Simulation summary

| crystal | symmetry | system | observed | theory | remark | result |
|---|---|---|---|---|---|---|
| Cu2NCl | P-4m2 | - | - | optB88-vdW | - | mean density of states in a window of roughly ±0.2 eV centred on EF 0.464 states/eV per atom; Fermi-surface average of vF 3.523 10⁵ m/s |
| CdGeSe2 | P-6m2 | - | - | DFT-LDA | doubtful | mean density of states in a window of roughly ±0.2 eV centred on EF 0.291 states/eV per atom |
| Zn2NaGe2 | I4/mmm | -1% uniaxial strain along [001] | - | DFT-LDA | - | mean density of states in a window of roughly ±0.2 eV centred on EF 0.186 states/eV per atom; total energy per atom referenced to zero strain 0.933 meV atom⁻¹; σ (uniaxial, tension positive) -1.337 GPa |
| cubic double perovskite OsCaBa2O6 | - | at 3 GPa | - | RPBE | - | mean density of states in a window of roughly ±0.2 eV centred on EF 0.466 states/eV per atom; electron spin polarization in an energy window around EF 79.33 %; maximum site-projected spin moment 1.180 Bohr magnetons |
| Al2W | Cmmm | - | - | AM05 | - | mean density of states in a window of roughly ±0.2 eV centred on EF 0.637 states/eV per atom |
| D019 Ti3Sn | P63/mmc | +4.5% shear strain between [11-20] and [0001] | - | GGA-PBE | - | mean density of states in a window of roughly ±0.2 eV centred on EF 1.036 states/eV per atom |
| YHF | F-43m | - | - | GGA-PBE | - | mean density of states in a window of roughly ±0.2 eV centred on EF 0.426 states/eV per atom; Fermi-surface average of vF 4.275 10⁵ m/s; arithmetic mean of the Voigt and Reuss shear moduli 35.88 GPa; Hill-averaged Young's modulus 94.88 GPa; c11 123.2 GPa; c12 71.81 GPa |
| Al2CuCo | P4/mmm | at 2.5 GPa | - | GGA-PBEsol | - | mean density of states in a window of roughly ±0.2 eV centred on EF 0.474 states/eV per atom |
| HgAg | P2_13 | - | - | revTPSS | - | mean density of states in a window of roughly ±0.2 eV centred on EF 0.273 states/eV per atom |
| TaAs | P-62m | - | - | GGA-PBEsol | - | mean density of states in a window of roughly ±0.2 eV centred on EF 0.369 states/eV per atom; arithmetic mean of the Voigt and Reuss shear moduli 41.87 GPa; Hill-averaged Young's modulus 114.5 GPa; c11 176.0 GPa; c12 136.0 GPa; c13 107.5 GPa |
| cubic perovskite FeSrO3 | - | - | ordered moment 2.7 μB (cubic perovskite, for Fe, spiral order, near-stoichiometric oxygen) | DFT-LDA | - | mean density of states in a window of roughly ±0.2 eV centred on EF 0.224 states/eV per atom; electron spin polarization in an energy window around EF -31.69 %; maximum site-projected spin moment 2.551 Bohr magnetons |
| AlPtCo | P3m1 | on the lattice of CoPtNi | - | GGA-PBEsol | - | mean density of states in a window of roughly ±0.2 eV centred on EF 0.695 states/eV per atom; Fermi-surface average of vF 3.998 10⁵ m/s |
| Pb3SiC2 | P3m1 | - | - | DFT-LDA | - | mean density of states in a window of roughly ±0.2 eV centred on EF 0.303 states/eV per atom |
| MnO | P4_2/mmc | - | MnO (Fm-3m): ordered moment 4.79 μB (for Mn) | DFT-LDA | not the ground state | mean density of states in a window of roughly ±0.2 eV centred on EF 0.867 states/eV per atom; Fermi-surface average of vF 2.020 10⁵ m/s; electron spin polarization in an energy window around EF -61.24 %; maximum site-projected spin moment 2.680 Bohr magnetons |
| MoCrN2 | P-3m1 | - | - | GGA-PBE | doubtful | mean density of states in a window of roughly ±0.2 eV centred on EF 0.680 states/eV per atom; Fermi-surface average of vF 4.375 10⁵ m/s |
| CaRh2 | Fd-3m | at 10 GPa | - | GGA-PBE | - | mean density of states in a window of roughly ±0.2 eV centred on EF 1.009 states/eV per atom |